Calculations on amorphous solid Mo65O35 (quenched from the melt) with PBEsol (remark: a learned potential made the glass) yield a DOS(EF) of 0.55 states/(eV atom). Calculations on RuO4 on Si0.5Ge0.5(100)-(2×1):H, one H on every dimer atom (not dissociated, surface concentration 0.82E14 cm-2) with r2SCAN+rVV10 (remark: the gap nearly closes, so it's sensitive to the cell and method; one random arrangement of the alloy; at best metastable, as a reacted form is lower in r2SCAN+rVV10; a bond of the surface opens) yield a d_min(O_ads-Si_surf) of 1.69 Å and a largest change in Ru-O bond length on adsorption of 0.226 Å. Calculations on an O atom (bonded to 1 In and 2 Ga at 1.83 to 2.22 Å) in amorphous InGaZnO4 of low density (4.75 g/cm³) (defect-free, quenched sample 7) with r2SCAN with semicore states (remark: such values missed their lab check; a learned potential made the glass) yield a ¹⁷O NMR quadrupolar coupling parameter C_Q of 3.82 MHz. With PBEsol at r2SCAN's lattice, we obtain for C in an interstitial position adjacent to Ga at a substitutional site in Si (charge 0, C2v symmetry, local vibrational mode: the 2nd highest of 2, mainly a stretch of Ga-C) a harmonic vibrational frequency (64-site supercell, single k-point) of 637 cm-1. Calculations on SiCl2 adsorbed on Si/Ti-terminated C54-TiSi2(131) (axes a < b < c) with rev-vdW-DF2 (remark: some starts fell apart, so it may be short-lived) yield a d_min(Cl–Ti), adsorbate Cl to surface Ti of 2.47 Å, a nearest-neighbor distance from adsorbate Si to surface Si of 2.33 Å, a d_min(Si–Ti), adsorbate Si to surface Ti of 2.74 Å and a largest Cl-Si bond length inside the adsorbate of 2.34 Å. Calculations on an O atom (bonded to C, and to Ta of the surface) of intact adsorbed HCOOH on clean (100) facet of the cubic polymorph of TaN (distorted structure) (surface concentration Γ = 0.65 nm⁻²) with RPBE ΔSCF on r2SCAN+rVV10 geometries (remark: its lab check passed, but had no case like this; the thin slab distorts; the surface is metastable, as it has a lower form; the slab is probably too thin, so it may be 0.4 eV off; at best metastable, as a reacted form is lower) yield a BE(O 1s) relative to the Fermi edge with single-line experimental calibration of 531.72 eV. With rev-vdW-DF2, we obtain for β-Br8Nb3 (remark: not checked against measurements; open d shells are described poorly without a U) a harmonic formation free energy at 200 °C relative to solid Nb and gaseous Br2 at 1 bar of -0.868 eV/atom, a harmonic formation free energy at 300 °C relative to solid Nb and gaseous Br2 at 1 bar of -0.805 eV/atom and a harmonic formation free energy at 400 °C relative to solid Nb and gaseous Br2 at 1 bar of -0.742 eV/atom. Calculations on the reaction Ru(C2H5)Cp(CO)* → Ru(C2H5)(CO)* + (Cp)* on Ru(0001) with optB88-vdW//rev-vdW-DF2 (remark: this method puts whole depositions too far uphill) yield a ΔrE for separately adsorbed species of -0.65 eV. With r2SCAN+rVV10, we obtain for h-BN monolayer, free-standing, with a 21.8° tilt grain boundary of 5- and 7-membered rings with like-atom B-B bonds, and one Au atom (as adsorbed, incident from above) (remark: this method missed its lab check) a z (mid-plane of the sheet = 0) of 2.28 Å. Calculations on the gas-phase dissociative electron attachment e⁻ + TaMeCl → TaCl + CH3⁻ with ωB97M-V//ωB97X-D3(BJ) (remark: not checked against measurements; includes a large, rough spin-orbit shift; a ground state's spin is unsure) yield a minimum energy thermochemically required for the reaction at 0 K of 2.82 eV. Calculations on the reaction C2H5* → C2H4 + H* at a full inhibitor layer of iodoethane (bound by EtI → C2H5* + I*; 2.7 per nm²) on bare Cu(111) (1.48 nm² cell) with transition-state theory on r2SCAN+rVV10 (remark: this method missed its lab check on layers' densities and losses) yield a base-10 logarithm of the product desorption rate constant in s⁻¹ at 250 °C of 12.5. With transition-state theory on optB88-vdW//r2SCAN+rVV10, we obtain for the reaction O-[C5H13O2Si]* + Hf(MeCp)2Me(OMe) → O-Hf(MeCp)2(OMe)* + [C5H13O2Si]Me* (Hf(MeCp)2Me(OMe) = methoxo(methyl)bis(methylcyclopentadienyl)hafnium) at a full inhibitor layer of trimethoxy(propyl)silane (bound by Si(nPr)(OMe)3 + H* → SiC5H13O2* + CH4O; 2.5 per nm²), less one molecule per cell, on amorphous HfO2 film surface with an areal OH density of 6.7/nm² (surface cell area 1.19 nm², p = 10 Pa) (remark: not checked against measurements; a spectator ligand has slipped on or left its metal; an unconfirmed saddle; one patch of a glass that a learned potential made; with estimated vibrations) a log k (base 10, k in s⁻¹) for the surface reaction from the adsorbed state at 250 °C of -10.1. Calculations on the reaction Hf-N-H* + Si2Cl6 → Hf-N-Si(SiCl3)Cl2* + HCl (next cycle's ligand exchange; following N-H* + HfCl4 → N-HfCl3* + HCl and then N-HfCl3* + NH3 → N-HfCl2(NH2)* + HCl and then N-HfCl2(NH2)* + NH3 → N-HfCl(NH2)2* + HCl and then N-HfCl(NH2)2* + NH3 → N-Hf(NH2)3* + HCl; the grafted Hf is bonded to one N and two NH2 of the surface; SiCl3 = trichlorosilyl) on β-Si3N4(0001) with mixed NH2 (6.0 per nm²) and NH (6.0 per nm²) termination (cell cross-section 1.50 nm² parallel to the surface) with r2SCAN+rVV10 yield a d(Si-N) of the new bond, product of 1.65 Å. Calculations on an O atom (bonded to 2 In and 1 Ga at 1.88 to 2.15 Å) in amorphous In-Ga oxide (In:Ga = 1:1) (defect-free, quenched sample 2) with r2SCAN (remark: such values missed their lab check; a learned potential made the glass) yield a ¹⁷O NMR quadrupolar coupling parameter C_Q of 5.32 MHz and an asymmetry parameter of the nuclear quadrupole interaction of 0.56. With r2SCAN+rVV10, we obtain for a surface Zr atom (bonded to 6 O, and to C of the adsorbate; 1.5 Å below the adsorbate-free surface's top heavy atom) beside intact adsorbed HfCp(NMe2)3 on clean m-ZrO2(-111) (surface concentration Γ = 0.75 nm⁻²) a d_min(Zr–O) of 2.07 Å, a longest Zr-O bond distance of 2.15 Å and a Zr(surface)-C(adsorbate) bond distance of 2.87 Å. With r2SCAN + spin-orbit coupling + Boltzmann transport with a constant mean free path, we obtain for D022 NbNi3 (relaxed using the r2SCAN functional) (remark: the same calculation in r2SCAN missed its lab check) a Hall carrier concentration nH at 295 K (from the magnitude of the mean RH) of 6.79 ×10²² cm⁻³ and a Hall-effect mobility at 295 K per nm of carrier mean free path of 0.686 cm²/Vs. With r2SCAN-D4/SMD//B3LYP-D4, we obtain for the aqueous cleavage of the Si-Si bond of Si(SiH3)2(OH)-SiH3 (a cluster model of silicon) by HF (4 further explicit waters, etchant at 1 mol/L, an alternative to the lowest path found, associative path) (remark: this method missed its lab check) a ΔG‡ at 25 °C (maximum rise in G from the reactants or any prior minimum) of 90.9 kJ mol⁻¹. With HSE06-D3(BJ)//r2SCAN+rVV10, we obtain for MoCl5 adsorbed on a full inhibitor layer of (dimethylamino)trimethylsilane (bound by SiMe3(NMe2) + H* → SiC3H9* + C2H7N; 2.8 per nm²), less one molecule per cell, on Cu2O(100) surface bearing 5.6 bridging OH groups per nm², representing the native oxide of copper (cell footprint 1.43 nm²) (remark: not checked against measurements; its electronic state is in doubt) a molecular adsorption energy (negative if bound) of -2.16 eV. Calculations on Al on Zr's site in ZrSiO4 [I41/amd] with DD-RSH-CAM yield a nearest-neighbour Al–O distance, charge state +1 of 1.84 Å, a displacement of Al from the lattice site in charge state +1 of 0.49 Å, a nearest-neighbour Al–O distance, charge state -1 of 1.97 Å and a displacement of Al from the lattice site in charge state -1 of 0.35 Å. Calculations on aqueous silicon–carbon bond hydrolysis facilitated by 1,2-diaminoethane in the SiF3–CH3 cluster representing a low-κ organosilicate (associative attack at 1 molar etchant, with 3 more water molecules included explicitly) with ωB97M-V/SMD//B3LYP-D4 (remark: this method missed its lab check) yield a free energy of the pre-reaction complex with respect to the isolated reactants at 25 °C of 31.2 kJ mol⁻¹, a free energy of intermediate 1 (adduct) at 25 °C with respect to the separated reactants of -24.2 kJ mol⁻¹, a free energy of the second transition state (Si–O bond formation and hydrogen transfer) with respect to the isolated reactants at 25 °C of 20.7 kJ mol⁻¹, a relative Gibbs energy of the adduct INT2 (25 °C, separated reactants as zero) of 16.2 kJ mol⁻¹, a Gibbs energy of the third transition state relative to the separated reactants (Si-C breaks and H transfer, 25 °C) of 112.7 kJ/mol and a G(product complex) − G(separated reactants) at 25 °C of -120.5 kJ mol⁻¹. Calculations on an isolated pair of neutral Mo and In atoms (lowest electronic state found, the interaction energy over the bare nuclei's repulsion) with scalar-relativistic r2SCAN (remark: not checked against measurements) yield a screening function at an interatomic distance of 2.4 Å of -3.08e-05 and a screening function at an interatomic distance of 2.6 Å of -6.91e-05. Calculations on Mg3Pd [P63cm] (r2SCAN structure) with LAK + Boltzmann transport with a constant mean free path (remark: the same calculation in r2SCAN missed its lab check) yield an ordinary RH at 295 K (H ∥ a, low-field limit, negative if electron-like) of 1.24 ×10⁻¹⁰ m³/C, an ordinary weak-field Hall coefficient at 295 K with the field along the c axis (negative for electron-like carriers) of -2.64 ×10⁻¹⁰ m³/C and a 295 K ordinary Hall coeff. (low field, avg. over directions, − for electrons, + for holes) of -0.050 ×10⁻¹⁰ m³/C. Calculations on gaseous GeBr4 (name: germanium tetrabromide) with binary-encounter-Bethe (BEB) theory on Hartree-Fock orbitals with an ωB97M-V threshold (remark: not checked against measurements) yield a Maxwellian electron-impact ionization rate coefficient at Te = 2 eV of 4.4e-16 m³/s, a Maxwellian electron-impact ionization rate coefficient at Te = 3 eV of 4e-15 m³/s, a Maxwellian electron-impact ionization rate coefficient at Te = 5 eV of 2.8e-14 m³/s and a Maxwellian electron-impact ionization rate coefficient at Te = 10 eV of 1.4e-13 m³/s. With detailed balance with unit sticking on r2SCAN+rVV10//rev-vdW-DF2, we obtain for AlH2(Me-amd) adsorbed on Al/Sc-terminated Al3Sc(111) (Me-amd: N,N'-dimethylacetamidinate) (remark: the same calculation in rev-vdW-DF2 missed its lab check on binding energies; some starts fell apart, so it may be short-lived) a log10(k_des/s⁻¹) at 200 °C of 4.5, a log10(k_des/s⁻¹) at 300 °C of 7.4 and a log10(k_des/s⁻¹) at 400 °C of 9.4.